Calculated properties

Calculations on (Zn, Sn)-codoped w-AlN with Zn on 25% and Sn on 25% of cation sites (stress-free, single Al24Zn12Sn12N48 special quasirandom structure, collective polarization reversal through the hexagonal-BN-like intermediate) with GGA-PBEsol (remark: the same calculation in r2SCAN+rVV10 missed its lab check; real films switch at far lower fields) yield a theoretical intrinsic coercivity from the steepest slope of the polarization-reversal path, forward of 27.0 MV/cm and an intrinsic switching field from the maximum slope of the energy path, backward of 27.2 MV/cm.
Calculations on wz-Al0.75Sc0.25N with Si and compensating vacancies on 6.25% and 2.08% of the cation lattice sites, respectively (film orientation (0001), biaxial strain +3%, one Al32Sc12Si3N48 SQS, switching path: uniform, via layered hexagonal) with r2SCAN+rVV10 (remark: this method missed its lab check; real films switch at far lower fields) yield a theoretical intrinsic coercivity from the steepest slope of the polarization-reversal path, forward of 14.6 MV/cm and an intrinsic switching field from the maximum slope of the energy path, backward of 15.1 MV/cm.